{"formula": "B2 CoAl", "sg": "Pm-3m", "case": "(110) surface, 18.1 Å film", "xc": "PBE", "surface energy [J/m2]": 2.12}
{"formula": "beta-Ga2O3", "sg": "C2/m", "case": "(001) surface, 22.9 Å film", "xc": "PBE", "mean distance to the nearest neighbour [Å]": 1.879, "distance between the film's outermost nuclei [Å]": 21.94, "shortest distance between two atoms [Å]": 1.814}
{"formula": "trigonal SnPbSSe", "sg": "P3m1, no. 156", "case": "P incorporated on the Se sublattice, site fraction 1/9", "xc": "LDA", "density of states within about 0.4 eV of the Fermi level [states/eV per atom]": 0.131}
{"formula": "W2PtAl5", "sg": "P4/mmm", "case": "Ge substituting for Al (next to 8 Al and 4 W), 1 in 20", "xc": "r2SCAN+rVV10", "remark": "doubtful: the average over energy may be far from the value at the Fermi level itself, and can even change the other way", "density of states within about 0.4 eV of the Fermi level [states/eV per atom]": 0.429}